1. Y2RhSe (Cmcm): r2SCAN n(Y 4d) per atom summed over filled states 2.0, centre of gravity of the occupied Y 4d states with respect to the Fermi energy -2.88 eV, n(Rh 4d) per atom summed over filled states 8.4, centre of gravity of the occupied Rh 4d states with respect to the Fermi energy -2.40 eV, n(Se 4p) per atom summed over filled states 4.7, centre of gravity of the occupied Se 4p states with respect to the Fermi energy -4.72 eV
2. Na3SmMn3O3(AsO4)3 (P6_3/m): r²SCAN+U n(As 4p) per atom summed over filled states 1.2, barycentre of the filled part of the As 4p band referenced to the valence band edge Ev -6.06 eV, n(O 2p) per atom summed over filled states 5.0, barycentre of the filled part of the O 2p band referenced to the valence band edge Ev -3.66 eV
3. HfCoNiZn (F-43m): r2SCAN n(Hf 5d) per atom summed over filled states 3.5, centre of gravity of the occupied Hf 5d states with respect to the Fermi energy -2.69 eV, n(Co 3d) per atom summed over filled states 7.9, centre of gravity of the occupied Co 3d states with respect to the Fermi energy -2.17 eV, n(Ni 3d) per atom summed over filled states 8.8, centre of gravity of the occupied Ni 3d states with respect to the Fermi energy -2.27 eV
4. NiPd2 (Immm): r2SCAN n(Ni 3d) per atom summed over filled states 8.7, centre of gravity of the occupied Ni 3d states with respect to the Fermi energy -2.02 eV, n(Pd 4d) per atom summed over filled states 9.3, centre of gravity of the occupied Pd 4d states with respect to the Fermi energy -2.95 eV
5. C6H12CuN2O4 (P21/c): r²SCAN+rVV10 n(N 2p) per atom summed over filled states 3.5, barycentre of the filled part of the N 2p band referenced to the valence band edge Ev -5.69 eV, n(H 1s) per atom summed over filled states 0.6, barycentre of the filled part of the H 1s band referenced to the valence band edge Ev -5.69 eV, n(Cu 3d) per atom summed over filled states 9.3, barycentre of the filled part of the Cu 3d band referenced to the valence band edge Ev -2.05 eV
6. C7H7N5 (P21/c): r²SCAN+rVV10 n(C 2p) per atom summed over filled states 2.5, barycentre of the filled part of the C 2p band referenced to the valence band edge Ev -5.43 eV, n(H 1s) per atom summed over filled states 0.6, barycentre of the filled part of the H 1s band referenced to the valence band edge Ev -6.93 eV, n(N 2p) per atom summed over filled states 3.7, barycentre of the filled part of the N 2p band referenced to the valence band edge Ev -4.75 eV
7. Tl2CeNpO6 (Fm-3m): r²SCAN+U n(Tl 6s) per atom summed over filled states 1.8, barycentre of the filled part of the Tl 6s band referenced to the valence band edge Ev -2.86 eV, n(Tl 6p) per atom summed over filled states 0.5, barycentre of the filled part of the Tl 6p band referenced to the valence band edge Ev -2.76 eV, n(Ce 5d) per atom summed over filled states 1.4, barycentre of the filled part of the Ce 5d band referenced to the valence band edge Ev -3.44 eV
8. LaBi3Te6 (P2_1/m): r²SCAN+rVV10 n(La 5d) per atom summed over filled states 1.9, n(La 4f) per atom summed over filled states 0.2, barycentre of the filled part of the La 4f band referenced to the valence band edge Ev -1.44 eV, n(Bi 6s) per atom summed over filled states 2.0, barycentre of the filled part of the Bi 6s band referenced to the valence band edge Ev -10.92 eV, n(Bi 6p) per atom summed over filled states 2.6
9. CaRuIrSi2 (I-4m2): r2SCAN n(Ru 4d) per atom summed over filled states 7.7, centre of gravity of the occupied Ru 4d states with respect to the Fermi energy -2.53 eV, n(Ir 5d) per atom summed over filled states 8.2, centre of gravity of the occupied Ir 5d states with respect to the Fermi energy -3.38 eV, n(Si 3p) per atom summed over filled states 2.9, centre of gravity of the occupied Si 3p states with respect to the Fermi energy -3.85 eV
10. C15H20N2O (Cc): r²SCAN+rVV10 n(C 2p) per atom summed over filled states 2.9, barycentre of the filled part of the C 2p band referenced to the valence band edge Ev -4.70 eV, n(H 1s) per atom summed over filled states 0.7, barycentre of the filled part of the H 1s band referenced to the valence band edge Ev -5.28 eV, n(O 2p) per atom summed over filled states 4.7, barycentre of the filled part of the O 2p band referenced to the valence band edge Ev -4.98 eV
11. Cr2RuIr5 (Amm2): r2SCAN n(Cr 3d) per atom summed over filled states 5.1, centre of gravity of the occupied Cr 3d states with respect to the Fermi energy -2.43 eV, n(Ru 4d) per atom summed over filled states 7.2, centre of gravity of the occupied Ru 4d states with respect to the Fermi energy -3.27 eV, n(Ir 5d) per atom summed over filled states 7.8, centre of gravity of the occupied Ir 5d states with respect to the Fermi energy -3.94 eV
12. Rh7Pt4Ga (P-1): r2SCAN n(Ga 4p) per atom summed over filled states 2.2, centre of gravity of the occupied Ga 4p states with respect to the Fermi energy -4.29 eV